Relaxed structures from a DFT study of the Ga vacancy at the Ga core of the 30° Shockley partial in GaP (F-43m)

They can include metastable forms and reference structures, such as a clean host or a free molecule. Learned potentials proposed many of the starting structures, and made any amorphous part.

The defect in the perfect supercell (Ga287P288, charge +1), relaxed in r2SCAN:
575
Lattice="20.0321 -18.8864 0 20.0321 18.8864 0 0 0 15.4207" pbc="T T T"
P 20.028 -16.534 0.004
Ga 22.256 -15.741 0.001
P 15.583 -13.382 0.003
P 22.265 -13.378 -0.001
Ga 17.809 -12.592 0.001
P 11.13 -10.232 0.005
P 17.812 -10.231 0
Ga 13.356 -9.445 0.003
P 13.355 -7.084 0.002
Ga 8.898 -6.299 0.006
Ga 15.582 -6.297 -0.001
P 35.559 -3.993 0.037
P 8.898 -3.937 0.004
P 15.58 -3.936 -0.001
Ga 11.126 -3.152 0.001
Ga 4.443 -3.15 0.008
P 4.447 -0.787 0.005
P 11.126 -0.789 0
P 17.805 -0.786 -0.001
P 37.818 -0.812 0.012
Ga 6.674 -0.001 0.002
Ga 13.352 -0.006 -0.001
Ga 33.389 -0.007 0.004
P 6.678 2.364 0
P 13.353 2.359 0
P 20.031 2.362 0.004
P 33.387 2.353 0
Ga 15.579 3.142 0.003
Ga 22.257 3.149 0.003
Ga 28.938 3.141 -0.001
Ga 35.614 3.143 0.004
P 15.581 5.512 0.008
P 22.256 5.509 0.011
P 28.937 5.503 0.004
Ga 17.811 6.297 0.015
Ga 24.483 6.296 0.008
Ga 31.163 6.293 0.004
P 17.801 8.658 0.026
P 24.48 8.656 0.013
Ga 13.378 9.124 0.048
Ga 20.03 9.445 0.022
Ga 26.707 9.441 0.009
P 19.999 11.803 0.028
P 26.701 11.802 0.01
Ga 22.235 12.591 0.015
P 22.246 14.95 0.013
Ga 17.767 15.705 0.022
Ga 20.017 18.874 0.007
Ga 15.173 12.527 0.286
Ga 32.721 -6.359 1.702
P 30.306 -7.057 1.823
Ga 18.924 -15.734 1.931
P 18.927 -13.374 1.928
P 25.608 -13.369 1.924
Ga 14.47 -12.593 1.93
Ga 21.153 -12.587 1.926
P 14.471 -10.232 1.93
P 21.159 -10.226 1.922
P 27.854 -10.212 1.915
Ga 10.015 -9.445 1.933
Ga 16.697 -9.444 1.927
Ga 23.385 -9.438 1.918
Ga 30.073 -9.397 1.935
P 10.012 -7.084 1.934
P 16.698 -7.083 1.926
P 23.408 -7.078 1.908
Ga 12.24 -6.298 1.93
Ga 18.925 -6.295 1.922
Ga 25.643 -6.293 1.897
P 32.329 -3.992 1.889
P 5.557 -3.936 1.935
P 12.239 -3.937 1.929
P 18.92 -3.933 1.923
P 25.608 -3.934 1.908
Ga 7.785 -3.151 1.932
Ga 14.465 -3.151 1.927
Ga 21.145 -3.146 1.919
Ga 27.83 -3.146 1.908
Ga 34.505 -3.108 1.938
P 1.107 -0.787 1.935
P 7.786 -0.788 1.929
P 14.465 -0.788 1.927
P 21.144 -0.785 1.925
P 27.828 -0.789 1.912
P 34.507 -0.763 1.939
Ga 3.335 0.001 1.932
Ga 10.012 -0.004 1.927
Ga 16.691 -0.002 1.927
Ga 23.369 0.003 1.921
Ga 30.061 -0.026 1.907
Ga 36.733 0.009 1.938
P 30.056 2.34 1.917
P 3.341 2.363 1.929
P 10.014 2.361 1.926
P 16.691 2.362 1.931
P 23.369 2.363 1.929
P 36.731 2.366 1.933
Ga 12.239 3.14 1.927
Ga 18.919 3.147 1.933
Ga 25.596 3.149 1.926
Ga 32.276 3.144 1.928
Ga 5.567 3.152 1.928
P 12.241 5.511 1.928
P 18.917 5.509 1.942
P 25.595 5.509 1.934
P 32.276 5.504 1.93
Ga 7.802 6.309 1.927
Ga 14.474 6.263 1.947
Ga 21.145 6.297 1.94
Ga 27.823 6.293 1.931
P 21.14 8.657 1.948
P 27.82 8.654 1.936
Ga 23.367 9.444 1.942
P 23.355 11.805 1.942
Ga 25.586 12.589 1.937
P 18.906 14.95 1.946
Ga 21.135 15.739 1.94
P 14.502 8.651 1.997
Ga 16.732 9.46 1.966
P 16.675 11.804 1.992
Ga 18.901 12.594 1.957
P 24.502 -10.223 3.844
Ga 20.04 -9.441 3.849
Ga 26.727 -9.433 3.837
P 20.048 -7.08 3.845
P 26.795 -7.075 3.802
Ga 22.277 -6.293 3.834
Ga 29.057 -6.298 3.751
P 22.263 -3.933 3.843
P 28.962 -3.942 3.817
Ga 31.19 -3.179 3.81
Ga 24.488 -3.146 3.835
P 24.486 -0.786 3.845
P 31.177 -0.81 3.832
Ga 26.712 0.001 3.841
Ga 28.94 3.139 3.846
P 11.14 8.656 3.85
P 20.036 -16.522 3.859
Ga 22.262 -15.735 3.857
P 15.585 -13.376 3.858
P 22.266 -13.373 3.853
Ga 17.812 -12.588 3.856
Ga 24.492 -12.585 3.851
P 11.129 -10.232 3.86
P 17.814 -10.228 3.853
Ga 13.356 -9.445 3.858
P 13.355 -7.084 3.858
Ga 8.896 -6.298 3.862
Ga 15.582 -6.297 3.854
P 8.898 -3.937 3.86
P 15.58 -3.935 3.854
P 35.615 -3.939 3.865
Ga 11.125 -3.152 3.857
Ga 4.445 -3.149 3.863
Ga 17.805 -3.147 3.851
P 4.447 -0.788 3.86
P 11.125 -0.789 3.855
P 17.804 -0.784 3.855
P 37.841 -0.784 3.865
Ga 0.002 0.003 3.864
Ga 6.673 -0.002 3.857
Ga 13.351 -0.004 3.855
Ga 20.03 0.001 3.853
Ga 33.39 0.01 3.862
P 6.676 2.361 3.855
P 13.352 2.36 3.855
P 20.029 2.363 3.861
P 26.711 2.36 3.851
P 33.389 2.366 3.86
Ga 8.901 3.145 3.854
Ga 15.579 3.14 3.862
Ga 22.256 3.15 3.858
Ga 35.617 3.151 3.86
P 8.906 5.509 3.852
P 15.586 5.505 3.877
P 22.255 5.511 3.868
P 28.938 5.502 3.855
Ga 11.128 6.295 3.858
Ga 17.813 6.293 3.875
Ga 24.482 6.298 3.863
Ga 31.163 6.294 3.858
P 17.811 8.652 3.893
P 24.478 8.658 3.87
Ga 20.036 9.446 3.881
Ga 26.707 9.441 3.865
Ga 13.354 9.46 3.906
P 13.401 11.804 3.864
P 20.02 11.805 3.885
P 26.699 11.803 3.866
Ga 15.617 12.577 3.941
Ga 22.248 12.591 3.874
P 22.249 14.951 3.867
Ga 17.802 15.742 3.875
P 30.069 -7.083 5.736
Ga 25.634 -6.293 5.73
Ga 27.831 -3.151 5.744
Ga 18.923 -15.735 5.786
P 18.925 -13.375 5.783
P 25.599 -13.377 5.779
Ga 14.472 -12.589 5.786
Ga 21.151 -12.588 5.78
P 14.472 -10.229 5.785
P 21.155 -10.226 5.776
P 27.828 -10.229 5.769
Ga 10.015 -9.446 5.789
Ga 16.699 -9.443 5.782
Ga 23.38 -9.439 5.769
P 10.01 -7.084 5.79
P 16.701 -7.082 5.78
P 23.401 -7.079 5.755
Ga 12.239 -6.298 5.786
Ga 18.929 -6.295 5.774
Ga 32.285 -6.288 5.763
P 5.557 -3.936 5.792
P 12.239 -3.937 5.785
P 18.921 -3.933 5.777
P 25.607 -3.934 5.756
P 32.285 -3.934 5.758
Ga 7.784 -3.151 5.788
Ga 14.465 -3.151 5.782
Ga 21.146 -3.146 5.771
Ga 34.51 -3.142 5.784
P 1.113 -0.785 5.791
P 7.785 -0.789 5.785
P 14.465 -0.788 5.783
P 21.145 -0.785 5.779
P 27.828 -0.79 5.762
P 34.504 -0.784 5.787
Ga 3.338 0.001 5.788
Ga 10.012 -0.004 5.784
Ga 16.69 0.001 5.785
Ga 23.371 0.002 5.774
Ga 30.054 -0.006 5.756
Ga 36.729 0.006 5.79
P 3.339 2.362 5.785
P 10.014 2.358 5.782
P 16.69 2.365 5.793
P 23.37 2.363 5.784
P 30.053 2.355 5.773
P 36.729 2.365 5.788
Ga 5.564 3.147 5.783
Ga 12.238 3.143 5.783
Ga 18.918 3.148 5.792
Ga 25.597 3.15 5.779
Ga 32.276 3.152 5.785
P 12.242 5.506 5.783
P 18.917 5.509 5.805
P 25.595 5.51 5.789
P 32.277 5.51 5.787
Ga 7.79 6.296 5.777
Ga 14.466 6.293 5.801
Ga 21.144 6.298 5.799
Ga 27.824 6.291 5.785
P 14.476 8.652 5.812
P 21.14 8.659 5.81
P 27.82 8.653 5.791
Ga 10.018 9.445 5.769
Ga 16.701 9.446 5.82
Ga 23.367 9.445 5.801
P 23.356 11.805 5.807
Ga 18.931 12.595 5.826
Ga 25.586 12.589 5.797
P 18.919 14.954 5.801
Ga 21.144 15.741 5.797
P 16.714 11.803 5.863
Ga 28.923 -6.287 7.641
P 20.033 -16.525 7.714
Ga 22.258 -15.738 7.712
P 15.585 -13.376 7.714
P 22.26 -13.377 7.709
Ga 17.812 -12.589 7.712
Ga 24.484 -12.591 7.705
P 11.13 -10.231 7.716
P 17.814 -10.228 7.709
P 24.486 -10.23 7.7
Ga 13.357 -9.445 7.714
Ga 20.041 -9.442 7.705
Ga 26.707 -9.443 7.69
P 13.357 -7.083 7.713
P 20.047 -7.081 7.699
P 26.71 -7.082 7.676
Ga 8.894 -6.299 7.72
Ga 15.585 -6.297 7.709
Ga 22.276 -6.294 7.687
P 8.896 -3.937 7.716
P 15.581 -3.935 7.709
P 22.261 -3.934 7.696
P 28.934 -3.93 7.677
P 35.612 -3.93 7.721
Ga 11.124 -3.152 7.713
Ga 4.446 -3.15 7.721
Ga 17.807 -3.148 7.707
Ga 24.484 -3.147 7.684
Ga 31.154 -3.132 7.664
P 4.447 -0.789 7.717
P 11.125 -0.789 7.712
P 17.806 -0.786 7.711
P 24.486 -0.787 7.698
P 31.162 -0.779 7.692
P 37.838 -0.785 7.718
Ga 0 0.002 7.718
Ga 6.673 -0.003 7.714
Ga 13.351 -0.004 7.711
Ga 20.032 0.001 7.709
Ga 26.71 0.003 7.689
Ga 33.389 0.005 7.709
P 6.675 2.359 7.71
P 13.352 2.36 7.711
P 20.031 2.363 7.718
P 26.711 2.361 7.704
P 33.39 2.363 7.713
Ga 8.899 3.143 7.708
Ga 22.257 3.15 7.714
Ga 28.939 3.141 7.704
Ga 15.575 3.153 7.722
Ga 35.616 3.151 7.714
P 8.901 5.506 7.705
P 15.575 5.519 7.733
P 22.255 5.511 7.725
P 28.938 5.503 7.713
Ga 11.124 6.291 7.705
Ga 17.804 6.299 7.734
Ga 24.482 6.297 7.72
Ga 31.163 6.294 7.715
P 11.13 8.654 7.697
P 17.8 8.659 7.75
P 24.478 8.658 7.728
Ga 13.349 9.45 7.723
Ga 20.028 9.447 7.74
Ga 26.706 9.441 7.721
P 13.355 11.807 7.708
P 26.696 11.802 7.727
Ga 22.246 12.591 7.742
P 22.25 14.951 7.726
Ga 17.807 15.743 7.725
P 20.016 11.807 7.763
Ga 15.577 12.6 7.765
Ga 18.921 -15.738 9.642
P 18.923 -13.378 9.64
P 25.595 -13.38 9.634
Ga 14.471 -12.593 9.642
Ga 21.148 -12.59 9.637
P 14.472 -10.232 9.641
P 21.152 -10.229 9.635
P 27.816 -10.233 9.621
Ga 10.016 -9.445 9.644
Ga 16.699 -9.444 9.638
Ga 23.377 -9.442 9.629
Ga 30.032 -9.443 9.603
P 10.013 -7.084 9.644
P 16.702 -7.083 9.636
P 23.378 -7.082 9.623
P 30.024 -7.082 9.571
Ga 12.241 -6.298 9.64
Ga 18.931 -6.296 9.631
Ga 25.599 -6.29 9.607
Ga 32.221 -6.26 9.579
P 5.555 -3.938 9.65
P 12.24 -3.937 9.64
P 18.923 -3.935 9.633
P 25.59 -3.932 9.615
P 32.266 -3.916 9.591
Ga 7.783 -3.152 9.645
Ga 14.467 -3.151 9.637
Ga 21.148 -3.149 9.628
Ga 27.804 -3.132 9.593
Ga 34.498 -3.14 9.637
P 1.106 -0.789 9.647
P 7.785 -0.79 9.642
P 14.466 -0.788 9.637
P 21.147 -0.788 9.634
P 27.819 -0.779 9.62
P 34.498 -0.785 9.64
Ga 3.333 -0.003 9.644
Ga 10.011 -0.005 9.639
Ga 16.692 -0.001 9.639
Ga 23.372 -0.001 9.629
Ga 30.047 -0.003 9.624
Ga 36.726 0.002 9.644
P 3.336 2.359 9.641
P 10.013 2.359 9.637
P 16.692 2.364 9.645
P 23.372 2.36 9.639
P 30.051 2.356 9.636
P 36.726 2.361 9.643
Ga 5.561 3.144 9.637
Ga 12.238 3.142 9.636
Ga 25.598 3.147 9.636
Ga 32.277 3.144 9.641
Ga 18.918 3.151 9.648
P 12.239 5.507 9.633
P 25.597 5.507 9.644
P 32.277 5.505 9.643
Ga 7.785 6.291 9.628
Ga 27.825 6.291 9.642
P 27.822 8.652 9.646
P 18.914 5.515 9.661
Ga 14.453 6.315 9.657
Ga 21.142 6.3 9.655
P 14.45 8.692 9.673
P 21.135 8.661 9.668
Ga 23.363 9.445 9.658
Ga 16.686 9.455 9.675
P 16.64 11.811 9.723
P 23.343 11.805 9.676
Ga 18.885 12.592 9.691
Ga 25.578 12.588 9.659
P 18.907 14.951 9.658
Ga 21.136 15.737 9.653
Ga 26.714 -9.439 11.549
P 26.714 -7.079 11.542
Ga 28.916 -6.26 11.47
P 28.908 -3.916 11.524
Ga 31.127 -3.154 11.497
P 11.113 8.648 11.534
P 20.03 -16.529 11.571
Ga 22.257 -15.74 11.569
P 15.583 -13.383 11.57
P 22.261 -13.378 11.566
Ga 17.809 -12.594 11.568
Ga 24.486 -12.59 11.562
P 11.131 -10.232 11.571
P 17.812 -10.232 11.566
P 24.492 -10.228 11.559
Ga 13.357 -9.445 11.568
Ga 20.038 -9.444 11.563
P 13.357 -7.084 11.567
P 20.043 -7.083 11.562
Ga 8.898 -6.298 11.573
Ga 15.585 -6.298 11.564
Ga 22.27 -6.295 11.557
P 8.899 -3.937 11.571
P 15.582 -3.936 11.564
P 22.261 -3.935 11.557
P 35.598 -3.936 11.574
Ga 4.439 -3.153 11.577
Ga 11.126 -3.152 11.568
Ga 17.808 -3.15 11.562
Ga 24.483 -3.145 11.55
P 4.443 -0.791 11.572
P 11.126 -0.789 11.566
P 17.806 -0.787 11.565
P 24.484 -0.786 11.558
P 31.161 -0.799 11.558
P 37.829 -0.791 11.574
Ga 6.67 -0.005 11.569
Ga 13.352 -0.005 11.565
Ga 20.033 -0.001 11.563
Ga 26.708 0.002 11.554
Ga 33.386 -0.01 11.568
P 6.673 2.359 11.566
P 13.352 2.359 11.564
P 20.032 2.361 11.57
P 26.71 2.36 11.564
P 33.387 2.351 11.571
Ga 8.898 3.142 11.563
Ga 15.576 3.147 11.571
Ga 22.259 3.147 11.568
Ga 28.938 3.142 11.565
Ga 35.613 3.142 11.572
P 8.899 5.507 11.558
P 15.578 5.517 11.573
P 22.257 5.508 11.577
P 28.938 5.503 11.57
Ga 11.121 6.28 11.554
Ga 17.804 6.308 11.59
Ga 24.484 6.295 11.573
Ga 31.163 6.293 11.57
P 17.787 8.673 11.607
P 24.48 8.655 11.58
Ga 26.708 9.44 11.575
Ga 13.301 9.475 11.587
Ga 20.018 9.452 11.595
P 19.957 11.81 11.64
P 26.702 11.801 11.578
P 13.229 11.882 11.583
Ga 22.208 12.589 11.605
P 22.239 14.948 11.584
Ga 17.797 15.739 11.582
Ga 20.026 18.884 11.575
Ga 15.535 12.601 11.673
P 30.123 -7.004 13.379
P 32.227 -4.059 13.407
Ga 10.054 9.474 13.449
Ga 18.913 -15.75 13.498
P 18.92 -13.386 13.496
P 25.61 -13.365 13.489
Ga 14.47 -12.593 13.496
Ga 21.147 -12.594 13.493
P 14.471 -10.232 13.496
P 21.153 -10.231 13.491
P 27.853 -10.194 13.481
Ga 10.016 -9.446 13.499
Ga 16.697 -9.444 13.493
Ga 23.379 -9.442 13.488
P 10.014 -7.085 13.499
P 16.699 -7.083 13.492
P 23.393 -7.081 13.486
Ga 12.241 -6.299 13.495
Ga 18.926 -6.296 13.489
Ga 25.62 -6.29 13.481
P 32.265 -6.321 13.482
P 5.556 -3.937 13.502
P 12.24 -3.937 13.494
P 18.921 -3.935 13.489
P 25.599 -3.932 13.479
Ga 7.784 -3.151 13.498
Ga 14.467 -3.151 13.492
Ga 34.492 -3.209 13.514
Ga 21.146 -3.147 13.486
Ga 27.818 -3.143 13.475
P 1.102 -0.794 13.502
P 7.785 -0.789 13.496
P 14.466 -0.789 13.492
P 21.145 -0.787 13.49
P 27.823 -0.787 13.482
P 34.471 -0.836 13.499
Ga 3.332 -0.002 13.499
Ga 10.012 -0.006 13.494
Ga 16.692 -0.002 13.492
Ga 23.37 0.001 13.487
Ga 30.05 -0.011 13.486
Ga 36.707 -0.028 13.504
P 30.052 2.35 13.492
P 36.716 2.339 13.499
P 3.34 2.362 13.495
P 10.012 2.359 13.491
P 16.692 2.362 13.496
P 23.371 2.361 13.495
Ga 12.239 3.135 13.492
Ga 18.919 3.147 13.498
Ga 25.597 3.148 13.493
Ga 32.275 3.145 13.496
Ga 5.567 3.154 13.493
P 12.237 5.505 13.486
P 18.918 5.51 13.508
P 25.597 5.508 13.5
P 32.276 5.505 13.497
Ga 7.804 6.315 13.483
Ga 14.461 6.276 13.499
Ga 21.146 6.297 13.505
Ga 27.824 6.292 13.498
P 14.468 8.678 13.487
P 21.138 8.657 13.513
P 27.822 8.653 13.502
Ga 23.366 9.442 13.508
Ga 16.694 9.489 13.538
P 23.353 11.802 13.513
Ga 25.585 12.588 13.504
P 18.887 14.943 13.517
Ga 21.124 15.73 13.51
Ga 18.789 12.586 13.577
P 16.488 11.83 13.687
Ga 24.491 -12.586 15.417
P 24.504 -10.223 15.412
Ga 20.038 -9.442 15.417
Ga 26.729 -9.431 15.413
P 20.044 -7.081 15.416
P 26.788 -7.074 15.387
Ga 22.272 -6.294 15.411
Ga 29.034 -6.287 15.412
P 22.262 -3.933 15.412
P 28.944 -3.936 15.397
Ga 31.178 -3.209 15.414
Ga 17.806 -3.149 15.417
Ga 24.485 -3.144 15.409
P 24.484 -0.785 15.414
P 31.179 -0.836 15.393
Ga 20.031 0 15.419
Ga 26.709 0.002 15.412
P 26.71 2.36 15.419
Ga 8.904 3.146 15.419
P 8.904 5.517 15.416
Ga 11.131 6.275 15.414
P 11.117 8.677 15.41
